Task: estimate the r²SCAN+rVV10 result for the ligand transfer F* + SiFCl3 → Cl* + SiF2Cl2, which hands Cl to a top Zr atom (originally bonded to 6 F) on ZrF$_4$(100) in the β phase (1.54 nm² cell) (remark: the product has a lower form).
Answer: bond distance of the new Cl–Zr bond in the final state 2.34 Å